First-principles data

Measurements on unstrained Si3N4 (c (cubic), Fd-3m) find a band gap of 4.8 eV. Within HSE06@PBE, β-silicon nitride (-2.4% biaxial (0001) strain at constant perpendicular cell length) is found to have a computed smallest direct gap of 5.907 eV.